With r2SCAN ΔSCF on r2SCAN+rVV10 geometries, we obtain for a C atom (bonded to 3 H and N; one of 2 alike) of intact adsorbed SiMe3(NMe2) on clean Si(111)-(2×2) adatom–rest-atom surface (adsorbate coverage of 0.65 per nm²) (remark: not checked against measurements; the real surface's full reconstruction is left out) a C 1s core-level shift relative to C bonded to 3 H and one N in gas-phase SiMe3(NMe2) of 0.43 eV, an initial-state C 1s binding-energy shift vs. C bound to 3 H and N in gas-phase (dimethylamino)trimethylsilane (DMATMS) of 2.17 eV and an electronic relaxation component of the C 1s core-electron binding energy (CEBE) shift from C coordinated by 3 H and one N in gas-phase N,N-dimethyltrimethylsilylamine of -1.74 eV.

Calculations on a C atom (in CH2Zn; bonded to 2 H and Zn) of the adsorbed product of the step O-ZnMe* + H → O-Zn(CH2)* + H2 (earlier: ZnMe2 binds at O-H and loses Me as CH4) on low-cristobalite SiO$_{2}$ (101) facet terminated by single silanols at 4.9/nm² (adsorbate coverage of 0.61 per nm²) with r2SCAN ΔSCF on r2SCAN+rVV10 geometries (remark: not checked against measurements; the product may have lower forms; less sure, as electrons probably drifted into a level that the hole pulls down; about the mean of a spin-split line) yield a core-level C 1s binding-energy shift (relative to C bonded to 3 H and Zn in gaseous ZnMe2) of 0.54 eV and a final-state (screening) part of the C 1s shift (relative to C bonded to 3 H and Zn in gaseous ZnMe2) of -0.54 eV.

With PBEsol ΔSCF on r2SCAN+rVV10 geometries, we obtain for a C atom (bonded to 3 H and N) of intact adsorbed MeNH2 on pristine TiN(100) (adsorbate coverage of 0.86 per nm²) (remark: not checked against measurements) a core-level C 1s binding-energy shift (relative to C bonded to 3 H and N in gaseous MeNH2, after adding the adsorbate-free surface's work function) of -1.62 eV.

Calculations on a C atom (in C5H16NSi2; bonded to 3 H and Si; one of 5 alike) of reacted SiMe3(NHSiMe3) (split into C5H16NSi2 (on N and Si) and CH3 (on Si)) on bare β-Si3N4(0001) (coverage 0.67 per nm²) with HSE06 ΔSCF on r2SCAN+rVV10 geometries (remark: not checked against measurements; the surface is metastable, as it has a lower form; other products may be lower) yield a core-level C 1s binding-energy shift (relative to C bonded to 3 H and Si in gaseous SiMe3(NHSiMe3)) of 0.36 eV.